First-principles data

| Compound | System | Theory | Remark | Wave number (harmonic) [1/cm] |
|---|---|---|---|---|
| amorphous SiO2 with 4.1 OH per nm² | band of the twist of CH2 bonded to C and N (mixed with the wag of CH2 bonded to C and N; one mode per cell) at the reacting site after the step (O)2Hf(NEtMe)2* + H2O → (O)2Hf(NEtMe)(OH)* + HNEtMe (earlier: Hf(NEtMe)4 binds at O-H and loses NEtMe as HNEtMe, then the grafted group loses NEtMe as HNEtMe to another O-H), 1.5 nm² cell | r²SCAN+rVV10 | such values missed their lab check in r2SCAN+rVV10; one small patch, and a learned potential made the glass; the product may have lower forms | 1338 |